Within r²SCAN+rVV10, a Cl atom (bonded to 2 La of the surface) of reacted SiH2Cl2 (split into ClH2Si (on La and O) and Cl (on La)) on bare hexagonal La2O3(0001) (coverage 0.83 per nm²) (remark: other products may be lower) is found to have a minimum Cl–La bond distance to the substrate of 2.98 Å, a maximum Cl–La bond distance to the substrate of 3.02 Å and a height above the topmost non-hydrogen atom of the adsorbate-free surface of 1.7 Å.